{"formula": "SiTe₂", "sg": "P2₁/c", "xc": "HSE06+D3", "net magnetic moment [μB/atom]": 0.0}
{"formula": "magnesium aluminum carbide MgAl₂C₂", "sg": "P3m1", "xc": "r2SCAN", "net magnetic moment [μB/atom]": 0.0}
{"formula": "Ti2CBi2", "sg": "R-3m", "xc": "vdW-DF-cx", "net magnetic moment [μB/atom]": 0.0}
{"formula": "Cu₁₆Si₇As₂Se₂₃", "sg": "P1", "xc": "r²SCANh", "net magnetic moment [μB/atom]": 0.0}
{"formula": "barium molybdenum sulfide Ba₅Mo₃S₁₁", "sg": "Aem2", "xc": "r²SCAN+rVV10", "net magnetic moment [μB/atom]": 0.0}
{"formula": "Zr2W7Cu3", "sg": "P4/mmm", "xc": "r2SCAN", "net magnetic moment [μB/atom]": 0.0}
{"formula": "CsRh3O6", "sg": "C2/m", "xc": "r2SCAN", "remark": "the magnetic order is undecided", "net magnetic moment [μB/atom]": 0.1}
{"formula": "La2Ta3Nb3O18", "sg": "P-6", "xc": "r2SCAN", "net magnetic moment [μB/atom]": 0.0}
{"formula": "NaRhSn", "sg": "Pnma", "xc": "r2SCAN", "net magnetic moment [μB/atom]": 0.0}
{"formula": "W₁₀FeAl intermetallic", "sg": "P3m1", "xc": "r2SCAN", "net magnetic moment [μB/atom]": 0.0}
{"formula": "RaPo", "sg": "Fm3̄m", "xc": "r²SCAN+rVV10", "net magnetic moment [μB/atom]": 0.0}
{"formula": "Ta₁₁Ru₆Hg₂ intermetallic", "sg": "P4/nmm", "xc": "PBEsol", "net magnetic moment [μB/atom]": 0.0}
{"formula": "RhGeO₄", "sg": "Cmmm", "xc": "r2SCAN", "net magnetic moment [μB/atom]": 0.0}
{"formula": "NaCaGd₃Bi₂Te₂O₁₃", "sg": "C2/m", "xc": "r2SCAN", "remark": "the magnetic order is undecided", "net magnetic moment [μB/atom]": 0.3}
{"formula": "ThSbF", "sg": "I4₁md", "xc": "r²SCAN+rVV10", "net magnetic moment [μB/atom]": 0.0}
{"formula": "Y2O3", "sg": "Pbcn", "xc": "r2SCAN", "net magnetic moment [μB/atom]": 0.0}
{"formula": "silver magnesium gallium telluride AgMgGaTe₃", "sg": "Cm", "xc": "r²SCAN+rVV10", "net magnetic moment [μB/atom]": 0.0}
{"formula": "Mg3B4", "sg": "P63/mmc", "xc": "r2SCAN", "net magnetic moment [μB/atom]": 0.0}
{"formula": "Ni₈Si₈HTe₈", "sg": "R3m", "xc": "r2SCAN", "net magnetic moment [μB/atom]": 0.0}
{"formula": "platinum germanide Pt₁₇Ge₉", "sg": "Amm2", "xc": "r2SCAN", "net magnetic moment [μB/atom]": 0.0}
{"formula": "Ag₂HgGeTe₃S", "sg": "Cm", "xc": "r²SCAN+rVV10", "net magnetic moment [μB/atom]": 0.0}
{"formula": "aluminum vanadium oxide AlV₂O₄", "sg": "R3m", "xc": "r2SCAN", "net magnetic moment [μB/atom]": 0.3}
{"formula": "calcium nitride CaN₂", "sg": "I4/mmm", "xc": "r2SCAN", "net magnetic moment [μB/atom]": 0.0}
{"formula": "Ba2N", "sg": "R-3m", "xc": "optB86b-vdW", "net magnetic moment [μB/atom]": 0.0}